{"formula": "BaTaAg", "sg": "P-3m1", "xc": "r2SCAN meta-GGA", "ΔEf [eV atom⁻¹]": -0.11}
{"formula": "Ru3O8", "sg": "R3", "xc": "r2SCAN meta-GGA", "atomic volume [Å³/atom]": 10.8}